[HSE06@PBE] wurtzite gallium nitride (space group P63mc, #186), (10-10) face, film 11.0 angstroms in thickness: IP = 6.53 eV; vs experiment: GaN (P63mc): ionisation energy 7.5 eV (p-type; sum of electron affinity and band gap)
[DFT-LDA] Co2NiSi6 (cobalt nickel silicide) (space group I4/mmm, #139), (100) face, film 3.8 angstroms in thickness (remark: doubtful: it includes the strain energy of another functional's geometry): E_surf = 1.94 J m-2